DFT results

| formula | symmetry | system | functional | remark | specific surface energy [J m-2] |
|---|---|---|---|---|---|
| (111)-oriented cubic Sc₂CrH₆ surface | Fm-3m | 11.2 Å thick film | r2SCAN | - | 1.1 |
| Sr6GeN2 | C2/m | (010) surface, 5.3 Å film | r2SCAN+D3(BJ) | - | 0.5 |
| (001)-oriented tetragonal Tl₂HgSiTe₄ surface | I-42m | 10.5 Å thick film | LDA | doubtful: it includes the strain energy of another functional's geometry | 0.7 |
| (10-11)-oriented trigonal Sr₆Rh₂Ag surface | P-31m | 9.5 Å thick film | r2SCAN | - | 0.5 |
| (11-20)-oriented corundum-type Ti₂O₃ surface | R-3c | 5.0 Å thick film | r2SCAN | - | 1.5 |
| (101)-oriented tetragonal Rh₂CoAl₃ surface | P4/mmm | 11.1 Å thick film | MACE-MPA-0 (machine-learned potential) | - | 2.4 |
| (001)-oriented tetragonal TaIr₂ surface | I4₁/amd | 12.0 Å thick film | r2SCAN | - | 3.3 |
| (110)-oriented orthorhombic Rb₂PdCl₃I surface | Amm2 | 6.2 Å thick film | HSE06 | - | 0.1 |